Crystal; Symmetry; System; Theory; Remark; Result
KAgF6; R-3m; -; PET-MAD-S 1.6+D3(BJ) (machine-learned potential); without LO-TO splitting; highest optical phonon frequency at Γ 609 cm^-1
triclinic CaPtSe₆; No. 2; using the BaPtSe₆ cell parameters; HSEsol; -; theoretical smallest direct gap 1.509 eV
tetragonal HfZrMoRh; No. 99; -; r2SCAN+SOC; -; E_form -0.5 eV per atom
tetragonal BeHgS₂; No. 122; -; PET-MAD-S 1.6+D3(BJ) (machine-learned potential); -; lowest ω_opt(Γ) (< 0 if imaginary) 43.78 cm^-1